DFT results

- Mg2CdTe3 (Cc), (010)-oriented surface: the study of adsorption in HSE06+D4 (starting from r²SCAN's structures) H adsorption energy (HSE06+D4) 1.58 eV